transition-state theory on rev-vdW-DF2//r2SCAN+rVV10 gives the reaction [C5HF6O2]* + MoO2Cl2 → Cl* + [C5HF6O2]MoO2Cl at a full inhibitor layer of hexafluoroacetylacetone (enol) (bound by Hhfac + NH2* → C5HO2F6* + NH3; 1.7 per nm²), less one molecule per cell, on a-Si3N4 with 4.3 NH2/nm² and 4.3 NH/nm² (1.16 nm² surface unit cell, gas-phase pressure of 10 Pa) (remark: not checked against measurements; its edge-sharing tetrahedra may be unusually reactive; one patch of a glass that a learned potential made; the slab has a lower form; with estimated vibrations) a log10 k_fwd (k_fwd in s⁻¹, adsorbed reactant) at 400 °C of -4.3.

transition-state theory on rev-vdW-DF2//r2SCAN+rVV10 gives the reaction HfCp2Cl2 → C10H9Cl2Hf* + H* (by C-H scission; HfCp2Cl2 = dichlorobis(cyclopentadienyl)hafnium) at a full inhibitor layer of acetylacetone (enol) (bound by Hacac → C5H7O2* + ½ H2; 2.7 per nm²) on clean (110) surface of tungsten (1.48 nm² surface unit cell, gas-phase pressure of 10 Pa) (remark: not checked against measurements; with estimated vibrations) a log10 k_fwd (k_fwd in s⁻¹, adsorbed reactant) at 250 °C of -14.2.

transition-state theory on ωB97M-V//r2SCAN+rVV10 gives the reaction O-[C3H9Si]* + AlEt3 → O-AlEt2* + [C3H9Si]Et (AlEt3 = triethylaluminium) at a full inhibitor layer of (dimethylamino)trimethylsilane (bound by SiMe3(NMe2) + H* → SiC3H9* + C2H7N; 2.8 per nm²) on amorphous SiO2 with 4.1 OH per nm² (1.45 nm² cell, gas at 10 Pa) (remark: not checked against measurements; one patch of a glass that a learned potential made; the slab has a lower form; with estimated vibrations) a log10 k_fwd (k_fwd in s⁻¹, adsorbed reactant) at 250 °C of -7.7.

transition-state theory on optB88-vdW//r2SCAN+rVV10 gives the reaction Hf(NMe2)4 → Hf(NMe2)3* + NMe2* (Hf(NMe2)4 = tetrakis(dimethylamido)hafnium) at a full inhibitor layer of butanethiol (bound by BuSH → C4H9S* + ½ H2; 6.1 per nm²) on clean (111) surface of copper (1.48 nm² surface unit cell, gas-phase pressure of 10 Pa) (remark: not checked against measurements; a surface atom is drawn up, over an unknown barrier; from a constrained structure, not a true saddle; its electronic state is in doubt; with estimated vibrations) a log10 k_fwd (k_fwd in s⁻¹, adsorbed reactant) at 250 °C of -25.8.

transition-state theory on optB88-vdW//r2SCAN+rVV10 predicts that the reaction [C4H9O]* + Ru(tmm)(CO)3 → [C4H9O]Ru(tmm)(CO)2* + CO (Ru(tmm)(CO)3 = tricarbonyl(trimethylenemethane)ruthenium) at a full inhibitor layer of butanal (bound by butanal + H* → C4H9O*; 3.0 per nm²), less one molecule per cell, on hydroxylated m-ZrO2(-111), bridging OH coverage 4.5 nm⁻² (1.33 nm² surface unit cell, gas-phase pressure of 10 Pa) (remark: not checked against measurements; an unconfirmed saddle; with estimated vibrations) has a log10 k_fwd (k_fwd in s⁻¹, adsorbed reactant) at 250 °C of -6.1.

transition-state theory on rev-vdW-DF2//r2SCAN+rVV10 predicts that the reaction [C5H9O2]* + Ru(EtCp)2 → EtCp* + [C5H9O2]Ru(EtCp)* (Ru(EtCp)2 = bis(ethylcyclopentadienyl)ruthenium) at a full inhibitor layer of pivalic acid (bound by tBuCOOH → C5H9O2* + ½ H2; 3.8 per nm²) on clean (0001) surface of ruthenium (1.57 nm² surface unit cell, gas-phase pressure of 10 Pa) (remark: not checked against measurements; from a constrained structure, not a true saddle; with estimated vibrations) has a log10 k_fwd (k_fwd in s⁻¹, adsorbed reactant) at 250 °C of -39.3.

transition-state theory on optB88-vdW//r2SCAN+rVV10 predicts that the reaction O-H* + Ru(tmm)(CO)3 → O-Ru(CO)3(tmm·H)* (Ru(tmm)(CO)3 = tricarbonyl(trimethylenemethane)ruthenium) at a full inhibitor layer of bis(dimethylamino)dimethylsilane (bound by SiMe2(NMe2)2 + H* → SiC4H12N* + C2H7N; 1.8 per nm²) on a-Al2O3 slab with 7.2 surface OH per nm² (1.11 nm² surface unit cell, gas-phase pressure of 10 Pa) (remark: not checked against measurements; an unconfirmed saddle; one patch of a glass that a learned potential made; the slab has a lower form; with estimated vibrations) has a log10 k_fwd (k_fwd in s⁻¹, adsorbed reactant) at 250 °C of -1.8.

transition-state theory on HSE06-D3(BJ)//r2SCAN+rVV10 predicts that the reaction [C2H3O2]* + Ru(EtCp)2 → EtCp* + [C2H3O2]Ru(EtCp)* (Ru(EtCp)2 = bis(ethylcyclopentadienyl)ruthenium) at a full inhibitor layer of acetic acid (bound by AcOH + OH* → C2H3O2* + H2O; 5.7 per nm²), less one molecule per cell, on w-CoO(0001) with a bridging OH density of 5.7 × 10¹⁴ cm⁻² (Co native oxide model) (1.40 nm² surface unit cell, gas-phase pressure of 10 Pa) (remark: not checked against measurements; from a constrained structure, not a true saddle; with estimated vibrations) has a log10 k_fwd (k_fwd in s⁻¹, adsorbed reactant) at 250 °C of -35.0.

transition-state theory on rev-vdW-DF2//r2SCAN+rVV10 predicts that the reaction Hf(NMe2)4 → Hf(NMe2)3* + NMe2* (Hf(NMe2)4 = tetrakis(dimethylamido)hafnium) at a full inhibitor layer of aniline (bound by aniline → C6H6N* + ½ H2; 4.3 per nm²), less one molecule per cell, on pristine NiAl(110) (0.92 nm² surface unit cell, gas-phase pressure of 10 Pa) (remark: not checked against measurements; a structure isn't fully relaxed; a surface atom is drawn up, over an unknown barrier; crowded by its periodic images; from a constrained structure, not a true saddle; with estimated vibrations) has a log10 k_fwd (k_fwd in s⁻¹, adsorbed reactant) at 250 °C of -17.4.

transition-state theory on rev-vdW-DF2//r2SCAN+rVV10 predicts that the reaction Ru(tmm)(CO)3 → Ru(tmm)(CO)2* + CO* (Ru(tmm)(CO)3 = tricarbonyl(trimethylenemethane)ruthenium) at a full inhibitor layer of hexanethiol (bound by HexSH → C6H13S* + ½ H2; 5.6 per nm²) on bare TiN(100) (1.78 nm² cell, gas at 10 Pa) (remark: not checked against measurements; from a constrained structure, not a true saddle; its electronic state is in doubt; other bonds change too; with estimated vibrations) has a log10 k_fwd (k_fwd in s⁻¹, adsorbed reactant) at 250 °C of -58.8.

transition-state theory on HSE06-D3(BJ)//r2SCAN+rVV10 gives the reaction Ru(cymene)(chd) → C16H21Ru* + H* (by C-H scission; Ru(cymene)(chd) = (1,3-cyclohexadiene)(p-cymene)ruthenium) on model native oxide of Cu: Cu2O(100), bridging OH coverage 5.6 per nm² (1.43 nm² surface unit cell, gas-phase pressure of 10 Pa) (remark: r2SCAN+rVV10 missed its lab check on sticking probabilities; a lower path may exist; crowded by its periodic images; with estimated vibrations) a log10 k_fwd (k_fwd in s⁻¹, adsorbed reactant) at 250 °C of -4.7.

transition-state theory on HSE06-D3(BJ)//r2SCAN+rVV10 gives the reaction O-H* + HfCp2Me2 → O-Hf(C5H5)Me2* + CpH (HfCp2Me2 = bis(cyclopentadienyl)dimethylhafnium) at a full inhibitor layer of trimethoxy(propyl)silane (bound by Si(nPr)(OMe)3 + H* → SiC5H13O2* + CH4O; 2.5 per nm²), less one molecule per cell, on a-HfO2 slab with 6.7 surface OH per nm² (1.19 nm² surface unit cell, gas-phase pressure of 10 Pa) (remark: not checked against measurements; from a constrained structure, not a true saddle; one patch of a glass that a learned potential made; with estimated vibrations) a log10 k_fwd (k_fwd in s⁻¹, adsorbed reactant) at 250 °C of -17.6.

transition-state theory on HSE06-D3(BJ)//r2SCAN+rVV10 gives the reaction Si-H* + MoO2Cl2 → Si-(MoO2Cl2·H)* on Si(100)-(2×1):OH,H (one pair per dimer, OH confined to one side of the dimer row) (1.18 nm² surface unit cell, gas-phase pressure of 10 Pa) (remark: r2SCAN+rVV10 missed its lab check on sticking probabilities; with estimated vibrations) a log10 k_fwd (k_fwd in s⁻¹, adsorbed reactant) at 250 °C of 3.5.